DFT results

* α-cristobalite SiO2(101) with 4.9 single silanols per nm², band of the Si-O stretch of OH bonded to Si (mixed with the motion of the slab's own bonds; 2 modes per cell) at the reacting site before the step O-HfBr3* + NH3 → O-HfBr2(NH2)* + HBr (earlier: HfBr4 binds at O-H and loses Br as HBr), 1.6 nm² cell: r2SCAN+rVV10 (remark: not checked against measurements) infrared intensity I_⊥ (per cell, field perpendicular to the surface plane) 19 km/mol